Calculated properties

## InAlN2 (P3m1), neutral N vacancy (next to 3 Al and 1 In), 36-atom cell
r2SCAN results
calculated widest gap near the Fermi level: 1.853 eV
calculated gap between filled and empty levels: 0.000 eV
measured: Al0.5In0.5N (alloy, wurtzite, P63mc): optical gap = 2.56 eV (film, sputtered on sapphire, degenerate n-type 10^20-10^21 cm-3, Burstein-Moss shifted)